DFT results

Np₂Rb₅F₁₂ in P1̄; r2SCAN+U; plasma frequency: 0.24 eV; rms Fermi velocity: 0.28 ×10⁵ m/s; resistivity times mean free path: 256 ×10⁻¹⁶ Ω m²; lowest plasma frequency: 0.02 eV; highest plasma frequency: 0.42 eV; resistivity times mean free path along best axis: 87.1 ×10⁻¹⁶ Ω m²
Ni₂Y₅ in C2/c; r2SCAN; plasma frequency: 1.79 eV; rms Fermi velocity: 1.70 ×10⁵ m/s; resistivity times mean free path: 27.5 ×10⁻¹⁶ Ω m²; lowest plasma frequency: 1.72 eV; highest plasma frequency: 1.90 eV; resistivity times mean free path along best axis: 24.8 ×10⁻¹⁶ Ω m²
Ga₂ZnSc₂ in C2/m; r2SCAN; plasma frequency: 2.96 eV; rms Fermi velocity: 3.77 ×10⁵ m/s; resistivity times mean free path: 23.0 ×10⁻¹⁶ Ω m²; lowest plasma frequency: 2.72 eV; highest plasma frequency: 3.16 eV; resistivity times mean free path along best axis: 21.3 ×10⁻¹⁶ Ω m²
Cu₇Ni in Fm3̄m; r2SCAN; plasma frequency: 6.32 eV; rms Fermi velocity: 7.62 ×10⁵ m/s; resistivity times mean free path: 9.86 ×10⁻¹⁶ Ω m²
In₃PdBa₂ in Cm; r2SCAN; plasma frequency: 2.62 eV; rms Fermi velocity: 5.44 ×10⁵ m/s; resistivity times mean free path: 41.5 ×10⁻¹⁶ Ω m²; lowest plasma frequency: 1.74 eV; highest plasma frequency: 3.09 eV; resistivity times mean free path along best axis: 26.9 ×10⁻¹⁶ Ω m²
A15 AuV₃; r2SCAN; plasma frequency: 2.34 eV; rms Fermi velocity: 1.55 ×10⁵ m/s; resistivity times mean free path: 15.7 ×10⁻¹⁶ Ω m²
InIr₅Ti₄ in P4/mmm; r2SCAN; plasma frequency: 4.63 eV; rms Fermi velocity: 3.51 ×10⁵ m/s; resistivity times mean free path: 8.93 ×10⁻¹⁶ Ω m²; lowest plasma frequency: 1.12 eV; highest plasma frequency: 5.61 eV; resistivity times mean free path along best axis: 6.15 ×10⁻¹⁶ Ω m²
Al₄PdBa in Pmma; r2SCAN; plasma frequency: 3.34 eV; rms Fermi velocity: 5.95 ×10⁵ m/s; resistivity times mean free path: 27.1 ×10⁻¹⁶ Ω m²; lowest plasma frequency: 2.92 eV; highest plasma frequency: 3.69 eV; resistivity times mean free path along best axis: 21.0 ×10⁻¹⁶ Ω m²
La2Pt2SbP in P3m1; r2SCAN; plasma frequency: 2.36 eV; rms Fermi velocity: 3.83 ×10⁵ m/s; resistivity times mean free path: 36.2 ×10⁻¹⁶ Ω m²; lowest plasma frequency: 1.21 eV; highest plasma frequency: 2.76 eV; resistivity times mean free path along best axis: 27.8 ×10⁻¹⁶ Ω m²
Co₄NiS₈ in F4̄3m; r2SCAN; plasma frequency: 1.96 eV; rms Fermi velocity: 2.37 ×10⁵ m/s; resistivity times mean free path: 33.0 ×10⁻¹⁶ Ω m²
In₂Zn₂Ag in C2/c; r2SCAN; plasma frequency: 7.05 eV; rms Fermi velocity: 10.5 ×10⁵ m/s; resistivity times mean free path: 11.0 ×10⁻¹⁶ Ω m²; lowest plasma frequency: 6.29 eV; highest plasma frequency: 7.63 eV; resistivity times mean free path along best axis: 9.53 ×10⁻¹⁶ Ω m²
Li5URh6 in Cmmm; r2SCAN; plasma frequency: 4.76 eV; rms Fermi velocity: 4.96 ×10⁵ m/s; resistivity times mean free path: 11.1 ×10⁻¹⁶ Ω m²; lowest plasma frequency: 4.72 eV; highest plasma frequency: 4.80 eV; resistivity times mean free path along best axis: 11.0 ×10⁻¹⁶ Ω m²